DFT-r2SCAN predicts that monoclinic Sr<sub>2</sub>Ge<sub>3</sub>S<sub>8</sub> (space group C2/m, monoclinic) has a mean electron mass of 0.68 m_e.

DFT-r2SCAN gives trigonal ScCsTe<sub>2</sub>O<sub>8</sub> (space group P-3m1, trigonal) (on the lattice of ScCsSe2O8) a mean electron mass of 0.56 m_e.

DFT (LDA) gives trigonal ZnO (space group P3m1, trigonal) (+3.6% biaxial strain in the (0001) plane) a mean electron mass of 0.12 m_e. In the lab, unstrained ZnO (P63mc) shows an electron mass of 0.28 m_e (density-of-states).

rMS-RPBEl predicts that RhSnTe (space group P21/c) (remark: doubtful: the gap is so narrow that the bands may be inverted) has a mean electron mass of 0.35 m_e.

N12 predicts that tetragonal MgAc<sub>2</sub>O<sub>4</sub> (space group I4/mmm, tetragonal) has a mean electron mass of 0.50 m_e.

DFT-HSE06 predicts that triclinic C<sub>10</sub>H<sub>14</sub>O<sub>4</sub>Pt (space group P-1, triclinic) (remark: doubtful) has a mean electron mass of 2.58 m_e.

DFT-r2SCAN predicts that Cs2SnF2I4 (space group I4/mmm) has a mean electron mass of 0.56 m_e.

DFT-r2SCAN gives Ba2SiSSe3 (space group P21/m) a mean electron mass of 0.88 m_e.